DFT results

* hexagonal WSeTe (P63mc, no. 186), two-dimensional structure, 3 layers: r2SCAN meta-GGA (remark: doubtful) ionization energy 5.49 eV
* trigonal AlBN2 (P3m1, no. 156), (11-20) surface plane, 12.8 Å film: HSE06@PBE ionization energy 5.32 eV
* MgCd2ZnS4 (P3m1), (11-20) surface, 4.0 Å film: HSE06@PBE ionization energy 7.07 eV
* trigonal Ga2AlPAs2 (P3m1, no. 156), (11-20) surface plane, 6.0 Å film: HSE06@PBE ionization energy 5.68 eV
* trigonal ordered Mg0.25Zn0.75O (P3m1, no. 156), (11-20) surface plane, 4.9 Å film: PBE+D3(BJ) ionization energy 5.50 eV
* monoclinic ordered Hf0.5Zr0.5O2 (P21, no. 4), (0 0 1) surface plane, 10.5 Å film: DFT (PBE) ionization energy 3.78 eV
* alpha-cristobalite silica, (1 0 0) surface plane, 7.6 Å film: DFT (PBE) ionization energy 7.76 eV; vs lab value: SiO2 (amorphous): ionisation energy 9.4 eV
* trigonal Al3AsSb2 (P3m1, no. 156), (11-20) surface plane, 4.2 Å film: HSE06 hybrid DFT ionization energy 5.74 eV
* rhombohedral CeZrO2S2 (R3m, no. 160), two-dimensional structure, 1 layer: SCAN (remark: doubtful) ionization energy 7.72 eV
* monoclinic ordered Ge0.875Si0.125 (C2/m, no. 12), (1 1 0) surface plane, 13.0 Å film, hydrogen-capped: HSE06@PBE ionization energy 4.73 eV
* GeSiO4 (Cmmm), (010) surface, 6.1 Å film: DFT (PBE) ionization energy 8.24 eV
* rhombohedral IGZO (R3m, no. 160), (11-20) surface plane, 5.0 Å film: r2SCAN meta-GGA (remark: doubtful: the cell's symmetry or starting geometry may have kept it from a lower structure) ionization energy 5.95 eV
* tetragonal ordered YSc0.5In0.5N2 (I-4m2, no. 119), (1 0 0) surface plane, 7.2 Å film: DFT (PBE) ionization energy 3.68 eV
* monoclinic PtSSe (P21/m, no. 11), two-dimensional structure, 2 layers: DFT (PBE) ionization energy 5.00 eV
* tetragonal Hg2ZnSeTe2 (I-4m2, no. 119), (1 0 0) surface plane, 4.5 Å film: DFT-LDA ionization energy 5.48 eV
* tetragonal BSbO4 (I41/amd, no. 141), (1 1 0) surface plane, 4.4 Å film: HSE06@PBE ionization energy 9.39 eV